First-principles data

Au2P3 [C2/m] by r2SCAN+rVV10 → shear modulus 36 GPa, Young modulus 96 GPa
Tl4CaO3 [P3m1] by r2SCAN+rVV10 → mean atomic volume 20.3 Å3/atom
La2RhSn4 [Amm2] by r²SCAN → magnetic moment per atom 0.00 μ_B/atom
EuYbAs [R3m] by r²SCAN → mean atomic volume 33.8 Å3/atom
Li2ICl [P-4m2] by r²SCAN → magnetic moment per atom 0.00 μ_B/atom
Sr3BiI3 [Pm-3m] by r²SCAN → bulk elastic modulus 25 GPa
Al2CrO4 [Imma] by r²SCAN → theoretical direct band gap 1.06 eV
TlAg5Te3 [P21/m] by GGA-PBE → mean atomic volume 26.0 Å3/atom
K3SeS2 [P31m] by r2SCAN+rVV10 → theoretical bandgap 1.36 eV
L12 TaIr3 by r²SCAN → ρ_calc 21.24 g/cm³, E_coh 8.08 eV per atom, electronic DOS g(EF) 0.28 per eV per atom; vs lab value: density 20.6 g/cm³ (approximate)
zinc-blende CuCl [F-43m] by the RPA on formation and cohesion (on PBEsol's orbitals) → E_f (RPA) -0.57 eV per atom, RPA cohesive energy 2.71 eV per atom; vs lab value: formation enthalpy -135 kJ/mol (298 K), cohesive energy 143 kcal/mol (four-coordinate structure)
FeRuSb4 [P2/m] by r²SCAN → ρ_calc 8.44 g/cm³, ΔE vs. competing phases 44 meV per atom, E_coh 3.62 eV per atom, electronic DOS g(EF) 0.24 per eV per atom
GdYCu4 [Imm2] by r²SCAN → formation energy from the elements -0.22 eV per atom
AgBi2O2Br3 [I4/mmm] by r2SCAN+rVV10 → magnetic moment per atom 0.00 μ_B/atom
K2AgIO6 [Cmmm] by r²SCAN → ρ_calc 4.69 g/cm³, ΔE vs. competing phases 97 meV per atom, E_coh 3.05 eV per atom
LaMgSi [P4/nmm] by GGA-PBE → mean atomic volume 24.3 Å3/atom